When (0001)-oriented wurtzite Al0.67Sc0.33N between shorted (110)-oriented molybdenum electrodes (8 cation planes thick, ordered alloy with zigzag chains of the rarer cation, bcc Mo strained to fit the film, abrupt single-domain model, at the interface that the polarization points away from) is calculated with r2SCAN+rVV10 (remark: not checked against measurements), the areal number density of film N to electrode Mo contacts is 19.3 per nm², the d_min(N_film–Mo_electrode) is 2.07 Å, the average N(film)–Mo(electrode) contact distance is 2.33 Å, the areal number density of film Al to electrode Mo contacts is 13.3 per nm², the d_min(Al_film–Mo_electrode) is 2.66 Å and the average Al(film)–Mo(electrode) contact distance is 2.92 Å.